Calculated properties

initially bare Ru(0001), then modified (added O: 5.3 per nm²), recoil ejection of Ru from the surface, kick along the outward normal to the Ru atom, which has 9 Ru-Ru and 2 Ru-O bonds to the surface and lies 1.21 Å below the highest atom, 0.76 nm² cell at 0 K, one trajectory after a recoil of 11.19 eV by r2SCAN molecular dynamics => largest force drawing Ru back toward the surface 5.02 eV/Å, outward z-displacement of Ru at max. force 0.50 Å, emission angle with respect to the normal at the moment the ruthenium escapes the surface 33 deg, kinetic energy of the outgoing ruthenium atom transverse to the surface normal as it comes free 0.18 eV, instantaneous kinetic energy of the substrate atoms as the Ru breaks clear 1.72 eV, Δr_max of the slab atoms as the ejected Ru comes clear 0.37 Å